r2SCAN+U predicts that K₂MnNb₆Cl₁₈ (potassium manganese niobium chloride) [R3̄] has an average self-force constant of K of 11 N/m, an average self-force constant of Mn of 59 N/m, an average self-force constant of Nb of 296 N/m and an average self-force constant of Cl of 95 N/m.

r2SCAN gives SrRuVO₆ (strontium ruthenium vanadium oxide) [P3] an average self-force constant of Sr of 93 N/m, an average self-force constant of Ru of 572 N/m, an average self-force constant of V of 413 N/m and an average self-force constant of O of 215 N/m.

r2SCAN+rVV10 gives SiSeS [Cmmm] an average self-force constant of Si of 283 N/m, an average self-force constant of Se of 144 N/m and an average self-force constant of S of 186 N/m.

r2SCAN gives AuPO₄ [C2/c] an average self-force constant of Au of 498 N/m, an average self-force constant of P of 924 N/m and an average self-force constant of O of 357 N/m.

r2SCAN predicts that CaGa₄O₇ (calcium gallium oxide) [Pmn2₁] has an average self-force constant of Ca of 83 N/m, an average self-force constant of Ga of 389 N/m and an average self-force constant of O of 254 N/m.

r2SCAN+U gives NiHfF6 [R-3] an average self-force constant of Ni of 235 N/m, an average self-force constant of Hf of 495 N/m and an average self-force constant of F of 137 N/m.

r2SCAN+rVV10 predicts that Zn₃Te₂Se [Cc] has an average self-force constant of Zn of 92 N/m, an average self-force constant of Te of 132 N/m and an average self-force constant of Se of 132 N/m.

r2SCAN gives CaGd2O4 [Fd-3m] an average self-force constant of Ca of 121 N/m, an average self-force constant of Gd of 235 N/m and an average self-force constant of O of 137 N/m.